First-principles data

At the DFT-r2SCAN level, Li4MnNiN2 in No. 51 shows a heat of formation of -0.44 eV atom⁻¹. At the DFT-PBE level, BaTaSe3 in P63/mmc shows a heat of formation of -1.30 eV atom⁻¹. According to DFT-r2SCAN, Fe7Ga in Fm-3m has a heat of formation of 0.00 eV atom⁻¹. At the DFT-PBEsol level, GaRe2O6 in No. 136 shows a heat of formation of -1.63 eV atom⁻¹.